Computed values

crystal  symmetry  system  functional  remark  substitution energy [eV]
ordered Sn0.75Ge0.25Se  No. 6  Bi at the Se position (site 1 of 4), 1 of 16 replaced  r2SCAN+rVV10  -  1.74
Y2Pt9Sb  No. 123  Lu at the Y position, 1 of 4 replaced  r2SCAN+SOC  -  -0.29
RbH2OF  No. 62  Br at the F position, 1 of 8 replaced  SevenNet-0 (machine-learned potential)  -  2.26
Au5Sn  R32  Lu substituting for Au (next to 10 Au and 2 Sn), 1 in 20  HSE06  doubtful  -2.08
gamma′-TiCo3  -  Pt at the Co position, 1 of 24 replaced  SevenNet-0 (machine-learned potential)  -  -0.76
rocksalt indium arsenide  No. 225  Ag at the In position, 1 of 16 replaced  r2SCAN+rVV10  doubtful  0.92
WSnS4  No. 164  Cl at the S position (site 3 of 4), 1 of 24 replaced  r2SCAN+rVV10  -  1.16
BaMg6Al2  P4/mmm  Sn substituting for Mg (12-fold site), 1 in 48  LDA  doubtful: it includes the strain energy of another functional's geometry  -0.71
Mg2Sc2Ir4B  No. 139  N at the B position, 1 of 4 replaced  PET-OMat-S (machine-learned potential)  -  1.69
HfSnS3Se  No. 44  Br at the S position (site 1 of 3), 1 of 12 replaced  SCAN  doubtful: it includes the strain energy of another functional's geometry  -0.60
ScTa2Al4  I4/mmm  Hf substituting for Ta, 1 in 8  r2SCAN-L  doubtful: it includes the strain energy of another functional's geometry  0.18
Ta4NbMo2C7  No. 8  W at the Mo position (site 1 of 2), 1 of 6 replaced  HSE06  -  0.07
RbZnInAs2  No. 12  Cd at the Zn position, 1 of 6 replaced  WC  doubtful: it includes the strain energy of another functional's geometry  0.19
MgY4Ga3  No. 123  Zn at the Mg position, 1 of 4 replaced  r²SCAN  -  -0.77
SrMg2InGe  No. 107  Ca at the Mg position, 1 of 10 replaced  HSE06  -  0.30
Ba2VN3  Cmcm  C substituting for N (6-fold site), 1 in 18  PBEsol  -  3.34
Pt3AgCu2Al2  No. 47  Pd at the Cu position, 1 of 8 replaced  PBEsol  -  -0.39
ZrIr2Pd  No. 123  Hf at the Zr position, 1 of 8 replaced  PBEsol  -  -0.15
Sr3Mg2  No. 127  K at the Sr position (14-fold site), 1 of 24 replaced  r²SCAN  -  0.51
Ca3PdAg2  No. 123  Ni at the Pd position, 1 of 4 replaced  N12  -  1.33
Ta2N  P-31m  B substituting for N (site 2 of 2), 1 in 9  TM  doubtful: it includes the strain energy of another functional's geometry  1.25
C11b molybdenum digermanide  -  vanadium at the Mo position, 1 of 9 replaced  r²SCAN  -  0.04
MgScPt  P31m  Ag substituting for Mg, 1 in 9  r²SCAN  -  0.55
La2PtCu3Al4  No. 115  Cd at the Al position (site 2 of 3), 1 of 16 replaced  HSE06  doubtful: it includes the strain energy of another functional's geometry  0.67
Zr3GaN2  No. 194  As at the N position, 1 of 12 replaced  r²SCAN  -  3.67
α′-Ag3In  No. 221  Ti at the In position, 1 of 8 replaced  optB88-vdW  doubtful: it includes the strain energy of another functional's geometry  0.49
Ag3PSe4  No. 31  Cr at the Ag position (site 2 of 2), 1 of 12 replaced  r²SCAN  -  0.05
MoNiAl10  No. 148  Rh at the Ni position, 1 of 4 replaced  r²SCAN  -  -1.63
Ba5InGa2  No. 69  Zn at the Ga position, 1 of 8 replaced  r²SCAN  -  0.60
zincblende beryllium selenide  No. 216  Bi at the Se position, 1 of 27 replaced  LDA  doubtful: it includes the strain energy of another functional's geometry  4.03
ordered KTa0.5Nb0.5O3  No. 8  Zr at the Nb position, 1 of 4 replaced  r²SCAN  -  0.50
Rb2HgSnTe4  No. 121  Cs at the Rb position, 1 of 8 replaced  r²SCAN  doubtful: it includes the strain energy of another functional's geometry  -0.03